* BeGeP₂ [#122]: strained cells' levels (r2SCAN, without spin-orbit coupling) hole deformation potential 2.2 eV
* Y₃ScO₆ [#148]: strained cells' levels (r2SCAN, without spin-orbit coupling) hole deformation potential 2.5 eV
* Mg₂SnSiP₄ [#82]: strained cells' levels (r2SCAN, without spin-orbit coupling) hole deformation potential 1.9 eV
* wurtzite-stannite Cu₂HgSiS₄: strained cells' levels (r2SCAN, without spin-orbit coupling) hole deformation potential 1.4 eV
* Cs₂Cd₂S₃ [#12]: strained cells' levels (r2SCAN, without spin-orbit coupling) hole deformation potential 1.6 eV
* InGeSe [R-3m]: strained cells' levels (r2SCAN, without spin-orbit coupling) hole deformation potential 2.6 eV
* Sr₃P₄ [#43]: strained cells' levels (r2SCAN, without spin-orbit coupling) hole deformation potential 2.0 eV
* CaBi₄O₉ [#13]: strained cells' levels (r2SCAN, without spin-orbit coupling) hole deformation potential 2.0 eV
* TlBrF [#6]: strained cells' levels (r2SCAN, without spin-orbit coupling) hole deformation potential 2.6 eV
* Mg2NbN3 [P21/c], temperature: 600, bands: hse06, carriers: holes, doping: 19: strained cells' levels (r2SCAN, without spin-orbit coupling) hole deformation potential 2.3 eV
* GeSeS [#24], temperature: 900, bands: hse06, carriers: holes, doping: 19: strained cells' levels (r2SCAN, without spin-orbit coupling) hole deformation potential 1.3 eV
* thallium gallium telluride (TlGaTe₂) [#140]: strained cells' levels (r2SCAN, without spin-orbit coupling) hole deformation potential 3.2 eV